Q: What does PBEsol give for a (11-20)-oriented surface of SbBN₂ (No. 160) (5.8 Å thin film) (remark: doubtful: the cells may differ in a second way, such as a distortion that only some of them made, so their differences needn't come from the stated change)?
A: The mean NN distance is 1.685 Å, the film thickness t from the outermost nuclear positions is 5.424 Å and the closest atom–atom distance is 1.439 Å.

Task: estimate the RPBE result for ordered HfGe₀.₅Si₀.₅O₄ (No. 12).
Answer: formation enthalpy -2.52 eV atom⁻¹

Q: What does r2SCAN give for the (11-20) surface of wurtzite MgTe (P63mc) (11.5 Å film)?
A: The surface energy is 0.36 J/m².

Q: What does PBEsol give for the (10-10) surface of α-AlF3 (R-3c) (5.7 Å film)?
A: The surface energy is 0.95 J/m².

Q: What does r2SCAN+D3(BJ)-ATM give for a neutral vacancy on the P sublattice (VP) in GaP (32-site supercell, μ_P at the P-rich limit) (remark: doubtful: it includes the strain energy of another functional's geometry)?
A: The energy of formation is 4.25 eV.

Q: What does PBE give for a neutral vacancy on the Zn sublattice (VZn) in Pt₂AgZn (No. 47) (biaxial ε_∥ = +1% on (100) ≡ {100}_tet, 32 atoms/cell, μ_i from the pure elements) (remark: doubtful: it includes the strain energy of another functional's geometry)?
A: The energy of formation is 2.80 eV.

Task: estimate the PBE result for MgZn5O6 (P31m).
Answer: lattice parameter a 5.693 Å and length of lattice vector c 5.286 Å

Task: estimate the MS2 result for a N substitutional on O (NO) (next to 1 Ge and 2 Si) in ordered Ge₀.₅Si₀.₅O₂ (No. 31) (12.5% N substitution).
Answer: M_tot per cell 1 Bohr magnetons and highest spin magnetic moment among all atomic sites 0.310 Bohr magnetons

Q: What does PBEsol give for a sheet of WMoTe3Se (remark: doubtful)?
A: The conduction band minimum below the vacuum level is 3.78 eV.

Task: estimate the PET-OMat-S (machine-learned potential) result for LiMg₄B₃N₆ (No. 229).
Answer: ν_VRH 0.273, polycrystalline longitudinal sound velocity 8.115 km s⁻¹, transverse sound velocity v_t of the polycrystalline aggregate 4.538 km s⁻¹ and Debye temperature from elastic constants 684.5 K

Q: What does PBEsol give for a (11-20)-oriented surface of PtNiCuAl₂ (No. 156) (8.1 Å thin film)?
A: The vacuum work function is 4.74 eV.

Experimentally, LuVO4 (I41/amd) has a band gap of 3.8 eV (single crystal).
Task: estimate the mBJ result for scheelite LuVO₄.
Answer: computed electronic band gap 3.35 eV